Compound  System  Theory  Remark  ¹⁷O NMR quadrupolar coupling parameter C_Q [MHz]
InGaZnO4 in the amorphous phase  O atom (bonded to 1 In and 3 Zn; 2.50 Å from the defect) at an O vacancy holding two H (charge 0; as two H on metals; the missing O was bonded to 2 Ga and 1 Zn; nearest metals Ga at 1.9 Å, Zn at 2.1 Å, Ga at 2.5 Å, Ga at 3.1 Å and Zn at 3.4 Å)  HSE06 on r2SCAN geometries  such values missed their lab check; a learned potential made the glass  -2.63